| Compound | System | Theory | Remark | Outward displacement of the Sc atom [Å] | Number of the Sc atom's remaining bonds to the surface |
|---|---|---|---|---|---|
| adsorbate-free Sc2O3(111) (bixbyite) | top Sc atom (originally bonded to 5 O) carrying 1 acac (the surface has 1 H on its O atoms), 1.67 nm² supercell | r²SCAN+rVV10 | a state may be metastable | -0.06 | 4 |